Computed values

At the PET-MAD-S 1.6 (machine-learned potential) level, HfSi6C3Ge4 in R3m shows a stiffness matrix element C44 of 0.99 GPa and a νH of 0.417.

According to SevenNet-l3i5 (machine-learned potential), ordered Ba0.25Sr0.75S in P4/mmm has a stiffness matrix element C44 of 18.68 GPa, a νH of 0.275, a vL (polycrystal) of 4.559 km s⁻¹, a transverse elastic wave velocity in the polycrystal of 2.538 km s⁻¹ and a ΘD (elastic) of 272.5 K.

According to PET-OMat-S (machine-learned potential), Co2Si2Ti in I4/mmm has a stiffness matrix element C44 of 70.11 GPa, a νH of 0.312, a vL (polycrystal) of 6.907 km s⁻¹, a transverse elastic wave velocity in the polycrystal of 3.607 km s⁻¹ and a ΘD (elastic) of 513.0 K.

According to SevenNet-l3i5 (machine-learned potential), Fe4NiPt3 in I4/mmm has a stiffness matrix element C44 of 34.92 GPa, a νH of 0.403, a vL (polycrystal) of 4.189 km s⁻¹, a transverse elastic wave velocity in the polycrystal of 1.688 km s⁻¹ and a ΘD (elastic) of 239.2 K.

According to MACE-MPA-0+D3(BJ) (machine-learned potential), AgCd2AlTe4 in I-42m has a stiffness matrix element C44 of 19.09 GPa, a νH of 0.367, a vL (polycrystal) of 3.228 km s⁻¹, a transverse elastic wave velocity in the polycrystal of 1.478 km s⁻¹ and a ΘD (elastic) of 155.3 K.

According to MACE-MPA-0 (machine-learned potential), As2Cs5Cu in R-3m has a stiffness matrix element C44 of 2.11 GPa, a νH of 0.346, a vL (polycrystal) of 2.112 km s⁻¹, a transverse elastic wave velocity in the polycrystal of 1.024 km s⁻¹ and a ΘD (elastic) of 100.1 K.

According to MACE-MPA-0 (machine-learned potential), HfNiGe in P4/nmm has a stiffness matrix element C44 of 72.03 GPa, a νH of 0.299, a vL (polycrystal) of 4.704 km s⁻¹, a transverse elastic wave velocity in the polycrystal of 2.517 km s⁻¹ and a ΘD (elastic) of 333.6 K.

According to GGA-PBEsol, MgPdZnZr in F-43m has a stiffness matrix element C44 of 66.92 GPa, a νH of 0.326, a vL (polycrystal) of 4.994 km s⁻¹, a transverse elastic wave velocity in the polycrystal of 2.538 km s⁻¹ and a ΘD (elastic) of 329.7 K.

At the PET-OMat-S (machine-learned potential) level, HfPt8 in I4/mmm shows a stiffness matrix element C44 of 102.7 GPa, a νH of 0.349, a vL (polycrystal) of 4.052 km s⁻¹, a transverse elastic wave velocity in the polycrystal of 1.949 km s⁻¹ and a ΘD (elastic) of 259.2 K.

According to EAM (force field), AlCo4Ta3 in P4/mmm has a stiffness matrix element C44 of 108.4 GPa, a νH of 0.396, a vL (polycrystal) of 4.186 km s⁻¹, a transverse elastic wave velocity in the polycrystal of 1.735 km s⁻¹ and a ΘD (elastic) of 244.1 K.

According to HSE, VCu in P4/mmm has a stiffness matrix element C44 of 95.95 GPa.

According to PET-OMat-S (machine-learned potential), Fe4IrPd3 in P4/mmm has a stiffness matrix element C44 of 102.5 GPa, a νH of 0.267, a vL (polycrystal) of 4.712 km s⁻¹, a transverse elastic wave velocity in the polycrystal of 2.657 km s⁻¹ and a ΘD (elastic) of 368.4 K.